Calculated properties

Q: What does HSE06 give for In substituting for Sn next to In substituting for Sn (InSn–InSn) in rutile stannic oxide (charge -1, spin 1/2, about Cs symmetry, nucleus: Sn with 6 O at 2.01 to 2.12 Å, 2.12 Å from the atom with the most spin) (remark: the isotropic part lacks core polarization)?
A: The a_iso(¹¹⁹Sn) is 141 MHz and the axial component b of the tin-119 hyperfine tensor (A∥ = A_iso + 2b) is 6.34 MHz.